Computed values

adsorbate-free W(110), surface W atom (bonded to H and 10 W, and to Si of the adsorbate; level with the adsorbate-free surface's top heavy atom; one of 2 alike) beside intact adsorbed SiH2Cl2, at a coverage of 0.88/nm² by RPBE ΔSCF on r2SCAN+rVV10 geometries (remark: its lab check passed, but had no case like this; at best metastable, as a reacted form is lower) → W 4f7/2 binding energy (referenced to the Fermi level, calibrated to one measured line) 31.09 eV, tungsten 4f7/2 core-electron binding energy shift (ΔCEBE) from the same level in the substrate -0.30 eV